We ran GGA-PBEsol on In3AlGa2P6 [P31m] (remark: without LO-TO splitting) and found that its highest-frequency Γ mode without LO–TO splitting is 409 cm-1.
When GaAlAsSb [Pmm2] (-3% biaxial strain in the (001) plane, other dimensions held) is calculated with SevenNet-0+D3(BJ) (machine-learned potential) (remark: without LO-TO splitting), the highest-frequency Γ mode without LO–TO splitting is 335 cm-1.
We ran GGA-PBE on ordered Zr0.25Ti0.75O2 [P-4m2] (remark: without LO-TO splitting) and found that its highest-frequency Γ mode without LO–TO splitting is 662 cm-1.
We ran PET-OMat-S (machine-learned potential) on CdZn3SO3 [Pm] (-0.75% biaxial strain in the (001) plane) (remark: without LO-TO splitting) and found that its highest-frequency Γ mode without LO–TO splitting is 514 cm-1.
When MoS2Se2W [P-6m2] is calculated with GFN1-xTB (tight binding) (remark: without LO-TO splitting), the highest-frequency Γ mode without LO–TO splitting is 436 cm-1.
We ran vdW-DF-C09 on WP [P-6m2] (remark: without LO-TO splitting) and found that its highest-frequency Γ mode without LO–TO splitting is 403 cm-1.
When HgPbTe2 [R-3m] is calculated with PET-OMAD-S (machine-learned potential) (remark: without LO-TO splitting), the highest-frequency Γ mode without LO–TO splitting is 120 cm-1.
We ran SevenNet-l3i5 (machine-learned potential) on Na2TeO4 [Fddd] (remark: without LO-TO splitting) and found that its highest-frequency Γ mode without LO–TO splitting is 769 cm-1.